Computed values

hybrid DFT (HSE06) gives Sc(i) in Si (charge +2, spin 1/2, about C3v symmetry, nucleus: Si with 4 Si at 2.33 to 2.35 Å, 4.82 Å from the atom with the most spin) a N↑ − N↓ in the atom's Voronoi cell of 0.001 electrons, a l = 0 projected spin population in the atom's PAW sphere of 0.002 electrons and a p contribution to the site's PAW-sphere spin magnetisation of -0.001 electrons.